formula; space group; system; theory; remark; drop in κ_lat at T = 300 K [%]; 300 K thermal resistivity rise due to defects [m K/kW]
zinc-blende gallium arsenide; F4̄3m; Crᵢ, 1 × 10^20 defects per cm^3, each with charge +1 and 5 unpaired electrons, no phonon scattering by free carriers; PBEsol (partly with r2SCAN force constants) + T-matrix and Boltzmann transport; "the same calculation in r2SCAN missed its lab check on dopants that give free carriers; the defect's scattering is probably a little low; leaves out scattering by the defect's spin or reorientation"; 40; 18
zinc-blende InAs; F-43m; Br on As's site, charge +2, no free-carrier scattering, 1e20 defects/cm³; HSE06 (partly with r2SCAN force constants) + T-matrix and Boltzmann transport; "the same calculation in r2SCAN missed its lab check on dopants that give free carriers; the defect's scattering is probably a little low"; 50; 37
3C-silicon carbide; F4̄3m; Ca_C, off-centre Ca configuration, q = +2, n_def = 1 × 10^20 cm^-3, phonon–electron scattering omitted; PBEsol (partly with r2SCAN force constants) + T-matrix and Boltzmann transport; "the same calculation in r2SCAN missed its lab check on dopants that give free carriers; the defect's scattering is probably a little low; may not be converged in the phonon mesh; from a small supercell, whose images affect the defect strongly"; 65; 3.9
diamond-cubic Ge; Fd-3m; Ir on Ge's site, charge -1, no free-carrier scattering, 1e20 defects/cm³; HSE06 (partly with r2SCAN force constants) + T-matrix and Boltzmann transport; "the same calculation in r2SCAN missed its lab check on dopants that give free carriers; rough, as its electronic state depends on the k-points; rough, as an atom is too loosely held to be harmonic; the force constants are rough"; 73; 41